Calculated properties

reaction Ru(cymene)(chd)* → Ru(cyclo[CH2CHCHCHCHCH])(cymene)* + H* on Ru(0001) precovered with 5.7 CO per nm², 1.59 nm² cell, chd: 1,3-cyclohexadiene, cymene: p-cymene by RPBE//rev-vdW-DF2 (remark: the reactant is unbound in this method, so this means little) → ETS − EIS, with the adsorbed reactant as initial state 0.33 eV
step TaBr* → Ta* + Br* on the Al-terminated Al3Ta(110) surface with an Al precoverage of 6.5 nm⁻², 1.4 nm² cell by harmonic transition-state theory on r²SCAN+rVV10//rev-vdW-DF2 (remark: the same calculation in rev-vdW-DF2 missed its lab check on clean surfaces' barriers; an adsorbed state may be short-lived; the barrier may be too high, as the path starts above the reactants' lowest state; the surface itself rearranges) → log10 of the reverse rate coefficient in s⁻¹ per surface site at 300 °C, for unit coverages of the reacting species 10.1
4H-carborundum, C–Ti complex (C(i)–Ti(Si)), 4H polytype, charge +1, spin 1/2, on the quasi-cubic site of Si, about Cs symmetry, nucleus: Si with 4 C at 1.84 to 1.89 Å, 3.26 Å from the atom with the most spin, mean of 2 alike by HSE (remark: this charge is never the stable one) → atomic spin population (Voronoi partitioning) 0.003 electrons, PAW-sphere s spin population of the atom 0.001 electrons, integrated p spin density inside the atomic PAW sphere 0.001 electrons
melt-quenched amorphous InGaZnO4 (quench rate 3 K/ps), metal with a share of the trapped electrons at an O vacancy (charge 0) by LAK on r²SCAN geometries (remark: such values missed their lab check, which had only other elements; a learned potential made the glass; some sites may ionize in a larger cell; some sites include a lasting rearrangement of the glass) → 22-site mean of the magnitude of C_Q = eQV_zz/h for In-115 where the atom in question is In 267 MHz, smallest ¹¹⁵In NMR quadrupolar coupling magnitude C_Q among 22 sites where the atom in question is indium 74 MHz, highest absolute value of C_Q(¹¹⁵In) across 22 sites occupied by indium 482 MHz, 1σ spread in the magnitude of C_Q(¹¹⁵In) across 22 In sites 108 MHz, average magnitude of C_Q = e²qQ/h for ¹¹⁵In over the 4 sites with In–O coordination number 3 365 MHz, average magnitude of C_Q = e²qQ/h for ¹¹⁵In over the 9 sites with In–O coordination number 4 271 MHz
sapphire (aluminum(III) oxide), Zn–Ge complex (Zn(Al)–Ge(Al)), charge +1, spin 1/2, about C1 symmetry, nucleus: O with 3 Al at 1.86 to 1.95 Å and 1 Zn at 1.92 Å, 3.93 Å from the atom with the most spin by DD-PBE0 on HSE06 geometries → ¹⁷O isotropic hyperfine coupling constant -25.9 MHz, ¹⁷O anisotropic hfi parameter (A∥ − a)/2 -28.9 MHz, e²qQ/h for ¹⁷O -4.30 MHz, atomic spin population (Voronoi partitioning) 0.167 electrons
bimolecular gas-phase exchange Si(CH2CH3)2(CH3)2 + Zn(C2H5)2 → Si(CH2CH3)3(CH3) + Zn(C2H5)(CH3) by ωB97M-V//ωB97X-D3(BJ) (remark: not checked against measurements) → activation enthalpy at 298 K relative to the separated reactants on the singlet surface 209.0 kJ/mol
the gas-phase silylation HfCl4 + Si2Cl6 → Hf(SiCl3)Cl3 + SiCl4 by ωB97M-V//ωB97X-D3(BJ) (remark: not checked against measurements; an atom bridges the metal and another atom in the product) → H(products) − H(reactants) at 298 K 98.2 kJ/mol, ΔrG(100 °C, 1 bar) 93.9 kJ/mol, ΔrG(200 °C, 1 bar) 92.6 kJ/mol, ΔrG(300 °C, 1 bar) 91.1 kJ/mol, ΔrG(400 °C, 1 bar) 89.7 kJ/mol
beta-gallium sesquioxide, vacancy–S complex (V(O)–S(O)), on the O site with 3 Ga neighbours at a mean 1.91 Å and the O site with 4 Ga neighbours at a mean 2.01 Å, net spin 0 μB at charge +2 and 1 μB at charge +1, in a metastable form at charge +1 by HSE (remark: one charge is never the lowest (negative U); such values missed their lab check) → Franck–Condon energy EFC in final charge state +2, from the ground-state geometry of initial charge state +1 1.01 eV, dimensionless Huang–Rhys coupling constant S for the defect relaxing in charge state +2 from its charge +1 geometry 29, effective vibrational quantum ħΩ at charge +2 along the generalized coordinate Q between charge states +2 and +1 29 meV, effective vibrational quantum ħΩ at charge +1 along the generalized coordinate Q between charge states +2 and +1 21 meV
aqueous complexation of [Hf(OH)2(H2O)6]²⁺ by C10H16N2O8 yielding [Hf(C10H14N2O8)(H2O)2]²⁺ + 6 H2O, ligand, in any protonation state: ethylenediaminetetraacetate by PBE0-D3(BJ)/SMD//B3LYP-D4 with 12 explicit outer waters (remark: not checked against measurements, and ωB97M-V/SMD's mean absolute error on binding constants is 2.5 log units) → log K at 25 °C 20.0
α-quartz germanium(IV) oxide, H interstitial defect (H(i)), net spin 1 μB at charge 0 and 0 μB at charge -1 by r²SCAN (remark: one charge is never the lowest (negative U); such values missed their lab check) → Franck–Condon energy EFC in final charge state 0, from the ground-state geometry of initial charge state -1 2.39 eV
amorphous oxide with a metal composition of In:Ga:Zn = 3:1:1, Ga atom (neighbours O at 1.88, 1.93, 1.95, 1.95 and 1.98 Å; nearest metal Zn at 2.90 Å; 2.38 Å from the defect) at interstitial H (charge +1; as a hydroxyl; nearest metals Ga at 2.4 Å, In at 2.6 Å, Ga at 2.6 Å, In at 2.9 Å and In at 2.9 Å) by r²SCAN (remark: such values missed their lab check; a learned potential made the glass) → gallium-71 quadrupolar coupling C_Q 16.1 MHz, quadrupolar asymmetry 0.26
amorphous gallium-zinc oxide (1:5 Ga:Zn), O atom (bonded to 4 Zn; 2.93 Å from the defect) at an O vacancy holding one H (charge +1; as H on metal; the missing O was bonded to 4 Zn; nearest metals Zn at 1.6 Å, Zn at 2.0 Å, Zn at 2.1 Å, Zn at 2.9 Å and Zn at 3.5 Å) by HSE06 on r²SCAN geometries (remark: such values missed their lab check; a learned potential made the glass) → ¹⁷O C_Q 1.57 MHz